Computed values

1. Pd-Au-Ni-Sn compound PdAuNiSn₂ in P3m1, No. 156, (112̄0)-oriented surface, 8.7 Å film: vdW-DF3-opt1 work function 4.74 eV
2. Hf-Ir-Al compound Hf₂IrAl₃ in P6₃/mmc, No. 194, (101̄0)-oriented surface, 4.5 Å film: N12 work function 3.51 eV
3. Co-Cu-Al compound CoCu₅Al₄ in C2/m, No. 12, (010)-oriented surface, 7.9 Å film: GGA-PBEsol work function 4.74 eV
4. barium yttrium platinum phosphide BaYPt₂P₂ in P3̄m1, No. 164, (112̄0)-oriented surface, 6.2 Å film: r2SCAN+D3(BJ)-ATM+SOC work function 3.64 eV
5. AuAsTe, (010) film, about 8 Å thick (on the ordered crystal's own axes), with Bi for the outermost As: GGA-PBEsol work function 4.34 eV
6. Sc₅Sb₄S(100) in I4/mmm, No. 139, 8.1 Å film: v2-sregTM work function 4.01 eV
7. strontium gold germanide SrAu₂Ge₂ in P4/nmm, No. 129, (110)-oriented surface, 4.4 Å film: GGA-PBEsol work function 3.33 eV
8. Nb2CSTe in P3m1, sheet, 2 layers: r2SCAN+D3(BJ) (remark: doubtful) work function 5.91 eV
9. Nb₂CP MAX phase(112̄0), 6.5 Å film: r2SCAN meta-GGA work function 4.16 eV
10. Co-Ni compound CoNi in Pnma, No. 62, (010)-oriented surface, 7.9 Å film: r2SCAN+rVV10 work function 5.06 eV
11. SrPt2As2 in P21/c, (010) surface, 6.7 Å film: mBEEF work function 4.09 eV
12. Ba-Rh-Au-Zn compound Ba₄Rh₂AuZn in P6̄m2, No. 187, (112̄0)-oriented surface, 4.5 Å film: r2SCAN+rVV10 work function 2.55 eV